First-principles data

When cleavage through a sheet of Se on Ru sites in the (0001) plane of Ru (P63/mmc) (3.95 Se per nm² or 1 per 4 primitive cells of the plane, neutral cell, cut between atomic planes 2.13 Å apart) is calculated with r2SCAN+rVV10 on r2SCAN geometries (remark: not checked against measurements), the change in the rigid work of separation per Se atom (from the pure crystal's) is -2.58 eV, the peak traction (in rigid separation, estimated at r2SCAN's peak opening) is 31.1 GPa and the relative change in the peak traction (from the pure crystal's, estimated at r2SCAN's peak opening) is -26.1 %.